| Crystal | Symmetry | Functional | Result |
|---|---|---|---|
| CuGeMg | P4/nmm | DFT (r2SCAN) | bulk modulus 84 GPa |
| Ti2FeCo6Ge3 | Immm | DFT (r2SCAN) | volume 12.0 Å³/atom |
| Fe5Co4Ga | P63/mmc | DFT (r2SCAN) | density 8.05 g/cm³; energy above competing phases 156 meV/atom; cohesive energy 4.56 eV/atom; states at Fermi level 0.45 per eV per atom |
| As2NpRh2 | I4/mmm | DFT-PBE | magnetic moment 0.00 μB/atom |
| Ca5N6Si2 | C2/m | DFT (r2SCAN) | density 2.91 g/cm³; energy above competing phases 347 meV/atom; cohesive energy 4.73 eV/atom |
| CLa3N | C2/m | hybrid DFT (HSE06) | magnetic moment 0.31 μB/atom |
| Cl6ReRu | P-31m | r2SCAN+rVV10 | density 4.46 g/cm³; energy above competing phases 53 meV/atom; cohesive energy 3.64 eV/atom |
| Co2V2O7 | C2/m | r2SCAN+U | magnetic moment 0.00 μB/atom |
| LiN6Na | C2/m | hybrid DFT (HSE06) | computed least direct gap 5.47 eV |
| KSbSr | P4/nmm | optB86b-vdW | formation energy -0.79 eV/atom |
| BiCu2LaS4 | P-1 | DFT-PBE | magnetic moment 0.00 μB/atom |
| Cu2Te3Zr | C2/m | hybrid DFT (HSE06) | computed band gap 0.38 eV |
| LaNaNiO6Ru | R3 | r2SCAN+U | formation energy -1.95 eV/atom |
| KInSn2 | P212121 | DFT (r2SCAN) | formation energy -0.27 eV/atom |
| Be2LiN2Na | Aea2 | DFT (r2SCAN) | formation energy -0.85 eV/atom |
| beta-Li3N | P6_3/mmc | DFT (r2SCAN) | computed least direct gap 2.77 eV |